## PtNi3Si5 (space group P3m1), Ga substituting for Si (site 5 of 5), 1 in 20
HISS results
density of states within about 0.4 eV of the Fermi level: 0.211 states/eV per atom

## Sc8Se7N (space group Fmmm), close pair
PBEsol results
density of states within about 0.4 eV of the Fermi level: 0.561 states/eV per atom

## ZnFe8 (space group I4/mmm, #139), neutral missing Fe atom (14-fold site), supercell size: 27 atoms
PBEsol results
density of states within about 0.4 eV of the Fermi level: 1.004 states/eV per atom
spin polarisation near the Fermi level: 2.84 %
net spin moment of the cell: 50.18 μB
largest spin moment on one atom: 2.401 μB

## ordered TaSe0.75S1.25 (space group Cm, #8)
LDA results
density of states within about 0.4 eV of the Fermi level: 0.470 states/eV per atom

## Ti3TaAl2C2 (space group P3m1), Hf substituting for Ti (site 2 of 3), 1 in 12
SOGGA results
density of states within about 0.4 eV of the Fermi level: 0.381 states/eV per atom

## Mo3Si4 (space group I4/mmm, #139), neutral missing Mo atom (10-fold site), supercell size: 35 atoms
HSE06 results
density of states within about 0.4 eV of the Fermi level: 0.247 states/eV per atom

## Ti2InN (space group R-3m)
r2SCAN+SOC results
density of states within about 0.4 eV of the Fermi level: 0.557 states/eV per atom

## Al3Pt4La (space group C2/m, #12)
PBEsol results
density of states within about 0.4 eV of the Fermi level: 0.307 states/eV per atom

## Zr3Pd5 (space group P4/mmm)
MS1 results
density of states within about 0.4 eV of the Fermi level: 0.541 states/eV per atom

## VNb2N3 (space group R32, #155), neutral Nb-on-vanadium antisite, supercell size: 24 atoms
vdW-DF-cx results
density of states within about 0.4 eV of the Fermi level: 0.175 states/eV per atom

## Ta4Se5S3 (space group Cm)
rVV10 results
density of states within about 0.4 eV of the Fermi level: 0.495 states/eV per atom
shear modulus (Hill average): 20.64 GPa
Young's modulus (Hill average): 53.24 GPa
highest zone-centre vibration of the computed cell: 324.1 cm⁻¹
energy of mixing from TaSe2 and TaS2 in the R-3m structure: 0.034 meV/atom
Poisson's ratio (Hill average): 0.290

## TiAl3-type Pt3V, Cu on the Pt site (site 2 of 2), site fraction 1/24
r2SCAN results
density of states within about 0.4 eV of the Fermi level: 0.807 states/eV per atom
spin polarisation near the Fermi level: 37.46 %
net spin moment of the cell: 8.319 μB
largest spin moment on one atom: 1.385 μB